Calculated properties

Compound & Space group & System & Functional & Remark & Surface energy per unit area [J/m^2] & measured \\
\hline
cubic CrTe (001) & Fm-3m & 17.2 Å thick film & SevenNet-l3i5 (machine-learned potential) & - & 0.3 & - \\
MoPt2-type Ni$_{2}$V (001) & - & 11.3 Å thick film & PBEsol & - & 3.0 & - \\
monoclinic Na$_{6}$Sn$_{2}$Zn (010) & C2/m & 11.0 Å thick film & r²SCAN & - & 0.4 & - \\
rhombohedral AsGaInSb (11-20) & R3m & 8.6 Å thick film & PBEsol & - & 0.5 & - \\
trigonal MgSe$_{2}$Zn (11-20) & P3m1 & 6.1 Å thick film & PBEsol & - & 0.4 & - \\
hexagonal Hf$_{3}$Sb (0001) & P6$_{3}$/mmc & 5.1 Å thick film & PBEsol & doubtful: it includes the strain energy of another functional's geometry & 1.4 & - \\
tetragonal GaO$_{4}$Ta (110) & I4$_{1}$/amd & 4.5 Å thick film & PBEsol & - & 1.0 & - \\
P2-CoNaO$_{2}$ (11-20) & - & 4.4 Å thick film & vdW-DF-cx & doubtful: it includes the strain energy of another functional's geometry & 1.7 & - \\
tetragonal AlN$_{2}$Sc (110) & P4/mmm & 4.3 Å thick film & PBE & - & 1.0 & - \\
ZnO & F-43m & (110) surface, 4.9 Å film & MACE-MPA-0+D3(BJ) (machine-learned potential) & - & 1.3 & - \\
MnNbAs2 & P-3m1 & (10-10) surface, 9.3 Å film & PET-OMat-S (machine-learned potential) & - & 1.0 & - \\
ZB InP (110) & - & 16.6 Å thick film & PBEsol & - & 0.7 & surface energy = 0.86 J/m² ((110) face, fracture surface energy) \\